First-principles data

According to DFT (r2SCAN), a pair of substitutional Ti and S atoms on the Ru sublattice of Ru (P6_3/mmc, No. 194) (96-site supercell, pair separation 3.26 Å, lattice-site separation 3.79 Å, 4 common host neighbors) (remark: this method missed its lab check on indium's pairs in Cu and Ag; may not be converged with the k-mesh) has a binding energy of the complex (positive if association is favoured) of 0.031 eV.